First-principles data

## amorphous In-Ga-Zn oxide (In:Ga:Zn = 1:1:4), O atom (bonded to 4 Zn at 1.89 to 2.19 Å), defect-free, quenched sample 3
r2SCAN with semicore states results
remark: such values missed their lab check; a learned potential made the glass; the sign means little, as η is near 1
¹⁷O quadrupole coupling constant (C_Q): -2.67 MHz

## low-density a-InGaZnO4 model with ρ = 4.75 g·cm⁻³, O atom (bonded to 1 In, 1 Ga and 1 Zn; 2.85 Å from the defect) at interstitial H (charge -1; as H on metal; nearest metals Zn at 1.6 Å, In at 2.1 Å, Zn at 2.1 Å, Ga at 3.0 Å and In at 3.2 Å)
LAK on r2SCAN geometries results
remark: such values missed their lab check; a learned potential made the glass; usually not the lowest form at this charge
¹⁷O quadrupole coupling constant (C_Q): 4.76 MHz

## amorphous 2:1:1 indium-gallium-zinc oxide, O atom (bonded to 4 In; 2.70 Å from the defect) at an O vacancy (charge +2; the missing O was bonded to 3 In and 1 Zn; nearest metals Zn at 2.1 Å, In at 2.2 Å, In at 2.8 Å, In at 2.9 Å and Ga at 3.1 Å)
HSE06 on r2SCAN geometries results
remark: such values missed their lab check; a learned potential made the glass; includes a lasting rearrangement of the glass
¹⁷O quadrupole coupling constant (C_Q): 3.43 MHz

## amorphous 4:2:3 indium-gallium-zinc oxide, O atom (bonded to 2 Ga and 1 Zn; 3.23 Å from the defect) at an O vacancy holding one H (charge +1; as H on metal; the missing O was bonded to 1 In, 1 Ga and 1 Zn; nearest metals Ga at 1.9 Å, Zn at 2.3 Å, In at 2.6 Å, Zn at 3.0 Å and In at 3.5 Å)
LAK on r2SCAN geometries results
remark: such values missed their lab check; a learned potential made the glass
¹⁷O quadrupole coupling constant (C_Q): 4.17 MHz

## In2O3 with an amorphous structure, O atom (bonded to 4 In; 2.74 Å from the defect) at an O vacancy holding two H (charge 0; as two H on metals; the missing O was bonded to 4 In; nearest metals In at 1.8 Å, In at 2.4 Å, In at 2.5 Å, In at 3.1 Å and In at 3.7 Å)
r2SCAN results
remark: such values missed their lab check; a learned potential made the glass
¹⁷O quadrupole coupling constant (C_Q): -1.67 MHz
asymmetry ηQ of the quadrupole coupling tensor: 0.56

## amorphous Ga-Zn oxide (Ga:Zn = 2:1), O atom (bonded to 3 Ga; 3.23 Å from the defect) at an O vacancy holding one H (charge +1; as H on metal; the missing O was bonded to 2 Ga and 1 Zn; nearest metals Ga at 1.8 Å, Zn at 2.2 Å, Ga at 2.8 Å, Ga at 3.1 Å and Ga at 3.3 Å)
LAK on r2SCAN geometries results
remark: such values missed their lab check; a learned potential made the glass
¹⁷O quadrupole coupling constant (C_Q): 5.39 MHz

## Ga2O3 with an amorphous structure, O atom (bonded to 3 Ga at 1.83 to 1.99 Å) (the highest in coupling of 3 such), sample 2, generated by quenching, no defect introduced
HSE06 on r2SCAN geometries results
remark: such values missed their lab check; a learned potential made the glass
¹⁷O quadrupole coupling constant (C_Q): 7.11 MHz

## amorphous In-Ga-Zn oxide (In:Ga:Zn = 2:2:1), O atom (bonded to 2 In, 1 Ga and 1 Zn at 1.81 to 2.51 Å), defect-free, quenched sample 8
HSE06 on r2SCAN geometries results
remark: such values missed their lab check; a learned potential made the glass; the sign means little, as η is near 1
¹⁷O quadrupole coupling constant (C_Q): -2.61 MHz

## amorphous 3:1:1 indium-gallium-zinc oxide, O atom (bonded to 3 In and 1 Ga; 3.68 Å from the defect) at an O vacancy (charge +2; the missing O was bonded to 3 In; nearest metals In at 2.6 Å, In at 2.6 Å, In at 2.7 Å, In at 3.1 Å and In at 3.5 Å)
r2SCAN results
remark: such values missed their lab check; a learned potential made the glass; the sign means little, as η is near 1
¹⁷O quadrupole coupling constant (C_Q): 1.49 MHz
asymmetry ηQ of the quadrupole coupling tensor: 1

## amorphous 5:1:3 indium-gallium-zinc oxide, O atom (bonded to 2 In, 1 Ga and 1 Zn; 2.74 Å from the defect) at interstitial H (charge -1; as H on metal; nearest metals Zn at 1.7 Å, In at 1.8 Å, Zn at 2.6 Å, Zn at 3.1 Å and Ga at 3.2 Å)
HSE06 on r2SCAN geometries results
remark: such values missed their lab check; a learned potential made the glass; usually not the lowest form at this charge
¹⁷O quadrupole coupling constant (C_Q): -4.00 MHz

## amorphous 3:1:2 indium-gallium-zinc oxide, O atom (bonded to 1 In, 1 Ga and 1 Zn; 3.90 Å from the defect) at interstitial H (charge +1; as a hydroxyl; nearest metals Zn at 2.3 Å, Zn at 2.3 Å, Zn at 2.5 Å, In at 2.6 Å and In at 2.7 Å)
HSE06 on r2SCAN geometries results
remark: such values missed their lab check; a learned potential made the glass
¹⁷O quadrupole coupling constant (C_Q): -4.29 MHz

## amorphous 2:3:1 indium-gallium-zinc oxide, O atom (bonded to 2 In and 2 Zn; 3.80 Å from the defect) at an O vacancy (charge +2; the missing O was bonded to 2 In, 1 Ga and 1 Zn; nearest metals Ga at 1.7 Å, Zn at 2.1 Å, In at 2.4 Å, In at 2.5 Å and In at 3.5 Å)
HSE06 on r2SCAN geometries results
remark: such values missed their lab check; a learned potential made the glass; includes a lasting rearrangement of the glass
¹⁷O quadrupole coupling constant (C_Q): -1.90 MHz

## amorphous In-Ga oxide (In:Ga = 1:2), O atom (bonded to 2 In and 1 Ga; 3.30 Å from the defect) at an O vacancy holding two H (charge 0; as two H on metals; the missing O was bonded to 4 Ga; nearest metals Ga at 1.6 Å, Ga at 2.1 Å, Ga at 2.3 Å, Ga at 2.3 Å and Ga at 3.2 Å)
r2SCAN results
remark: such values missed their lab check; a learned potential made the glass
¹⁷O quadrupole coupling constant (C_Q): 4.39 MHz
asymmetry ηQ of the quadrupole coupling tensor: 0.35

## amorphous indium gallium oxide with an atomic In:Ga ratio of 1:1, O atom (bonded to 1 In and 2 Ga at 1.88 to 2.17 Å), sample 1, generated by quenching, no defect introduced
HSE06 on r2SCAN geometries results
remark: such values missed their lab check; a learned potential made the glass
¹⁷O quadrupole coupling constant (C_Q): 4.61 MHz

## amorphous 1:2:1 indium-gallium-zinc oxide, O atom (bonded to 1 In, 2 Ga and 1 Zn; 3.93 Å from the defect) at an O vacancy holding one H (charge +1; as H on metal; the missing O was bonded to 3 Ga; nearest metals Ga at 1.9 Å, Ga at 2.3 Å, Ga at 2.3 Å, Zn at 2.5 Å and Ga at 3.4 Å)
LAK on r2SCAN geometries results
remark: such values missed their lab check; a learned potential made the glass
¹⁷O quadrupole coupling constant (C_Q): 3.03 MHz

## amorphous indium zinc oxide with an atomic In:Zn ratio of 1:1, O atom (bonded to 2 In and 2 Zn; 2.99 Å from the defect) at an O vacancy (charge +2; the missing O was bonded to 3 In and 1 Zn; nearest metals Zn at 2.1 Å, In at 2.2 Å, In at 2.5 Å, In at 2.7 Å and Zn at 3.4 Å)
r2SCAN results
remark: such values missed their lab check; a learned potential made the glass
¹⁷O quadrupole coupling constant (C_Q): 1.39 MHz
asymmetry ηQ of the quadrupole coupling tensor: 0.84

## amorphous In-Ga-Zn oxide (In:Ga:Zn = 4:1:1), O atom (bonded to 2 In and 1 Zn; 3.97 Å from the defect) at interstitial H (charge -1; as H on metal; nearest metals In at 1.8 Å, Zn at 2.1 Å, In at 2.6 Å, Zn at 2.8 Å and In at 3.0 Å)
r2SCAN results
remark: such values missed their lab check; a learned potential made the glass; usually not the lowest form at this charge
¹⁷O quadrupole coupling constant (C_Q): 5.34 MHz
asymmetry ηQ of the quadrupole coupling tensor: 0.15

## amorphous indium zinc oxide with an atomic In:Zn ratio of 1:2, O atom (bonded to 2 In and 1 Zn at 1.97 to 2.16 Å), sample 1, generated by quenching, no defect introduced
r2SCAN with semicore states results
remark: such values missed their lab check; a learned potential made the glass
¹⁷O quadrupole coupling constant (C_Q): 2.63 MHz

## amorphous gallium zinc oxide with an atomic Ga:Zn ratio of 1:2, O atom (bonded to 2 Ga and 2 Zn at 1.86 to 2.15 Å), sample 1, generated by quenching, no defect introduced
HSE06 on r2SCAN geometries results
remark: such values missed their lab check; a learned potential made the glass; the sign means little, as η is near 1
¹⁷O quadrupole coupling constant (C_Q): -2.17 MHz

## amorphous 2:1:2 indium-gallium-zinc oxide, O atom (bonded to 1 In, 1 Ga and 1 Zn; 3.11 Å from the defect) at interstitial H (charge -1; as H on metal; nearest metals Zn at 1.6 Å, Zn at 1.7 Å, Ga at 2.8 Å, Zn at 3.3 Å and Ga at 3.3 Å)
HSE06 on r2SCAN geometries results
remark: such values missed their lab check; a learned potential made the glass; usually not the lowest form at this charge
¹⁷O quadrupole coupling constant (C_Q): 5.90 MHz

## amorphous 10:1:1 indium-gallium-zinc oxide, O atom (bonded to 3 In; to 3 In and 1 Zn without the defect; 3.49 Å from the defect) at interstitial H (charge -1; as H on metal; nearest metals In at 1.8 Å, In at 1.8 Å, In at 3.2 Å, In at 3.3 Å and In at 3.5 Å)
HSE06 on r2SCAN geometries results
remark: such values missed their lab check; a learned potential made the glass; usually not the lowest form at this charge; includes a lasting rearrangement of the glass
¹⁷O quadrupole coupling constant (C_Q): 2.79 MHz

## amorphous In-Ga-Zn oxide (In:Ga:Zn = 1:3:2), O atom (bonded to 2 Ga and 1 Zn; 2.72 Å from the defect) at an O vacancy holding two H (charge +2; as one H on metal and a hydroxyl; the missing O was bonded to 2 Ga and 1 Zn; nearest metals Ga at 1.7 Å, Zn at 1.9 Å, Ga at 2.5 Å, Ga at 3.1 Å and In at 3.5 Å)
LAK on r2SCAN geometries results
remark: such values missed their lab check; a learned potential made the glass
¹⁷O quadrupole coupling constant (C_Q): 5.39 MHz

## amorphous indium zinc oxide with an atomic In:Zn ratio of 1:3, O atom (bonded to 1 In and 3 Zn; 2.70 Å from the defect) at an O vacancy holding one H (charge +1; as H on metal; the missing O was bonded to 3 In and 1 Zn; nearest metals Zn at 2.0 Å, In at 2.1 Å, In at 2.2 Å, In at 2.7 Å and Zn at 2.8 Å)
LAK on r2SCAN geometries results
remark: such values missed their lab check; a learned potential made the glass; the sign means little, as η is near 1
¹⁷O quadrupole coupling constant (C_Q): 2.47 MHz

## amorphous 1:3:6 indium-gallium-zinc oxide, O atom (bonded to 1 Ga and 3 Zn at 1.84 to 2.26 Å), sample 1, generated by quenching, no defect introduced
r2SCAN results
remark: such values missed their lab check; a learned potential made the glass; the sign means little, as η is near 1
¹⁷O quadrupole coupling constant (C_Q): 4.01 MHz
asymmetry ηQ of the quadrupole coupling tensor: 0.90

## amorphous In-Zn oxide (In:Zn = 5:1), O atom (of a hydroxyl; neighbours In at 2.10 Å (which has 4 O), In at 2.29 Å (6 O), In at 2.38 Å (6 O); H at 1.002 Å; 1.0 Å from the defect) at interstitial H (charge +1; as a hydroxyl; nearest metals In at 2.5 Å, In at 2.7 Å, In at 2.8 Å, In at 2.8 Å and In at 2.9 Å)
HSE06 on r2SCAN geometries results
remark: such values missed their lab check; a learned potential made the glass; the sign means little, as η is near 1
¹⁷O quadrupole coupling constant (C_Q): 4.35 MHz
asymmetry ηQ of the quadrupole coupling tensor: 0.92

## amorphous indium gallium oxide with an atomic In:Ga ratio of 1:5, O atom (bonded to 2 In and 2 Ga; 3.91 Å from the defect) at interstitial H (charge -1; as H on metal; nearest metals Ga at 1.5 Å, Ga at 2.5 Å, In at 2.5 Å, Ga at 3.0 Å and Ga at 3.2 Å)
r2SCAN results
remark: such values missed their lab check; a learned potential made the glass; usually not the lowest form at this charge; includes a lasting rearrangement of the glass; the sign means little, as η is near 1
¹⁷O quadrupole coupling constant (C_Q): 3.43 MHz
asymmetry ηQ of the quadrupole coupling tensor: 0.97

## amorphous In-Ga-Zn oxide (In:Ga:Zn = 1:1:2), O atom (bonded to 2 In and 2 Zn at 2.02 to 2.29 Å), defect-free, quenched sample 3
r2SCAN results
remark: such values missed their lab check; a learned potential made the glass
¹⁷O quadrupole coupling constant (C_Q): 2.86 MHz
asymmetry ηQ of the quadrupole coupling tensor: 0.27

## amorphous In-Zn oxide (In:Zn = 2:1), O atom (bonded to 4 In; 3.12 Å from the defect) at an O vacancy (charge +2; the missing O was bonded to 3 In and 1 Zn; nearest metals Zn at 1.9 Å, In at 2.3 Å, In at 2.6 Å, In at 2.7 Å and In at 3.2 Å)
r2SCAN results
remark: such values missed their lab check; a learned potential made the glass
¹⁷O quadrupole coupling constant (C_Q): -1.66 MHz
asymmetry ηQ of the quadrupole coupling tensor: 0.33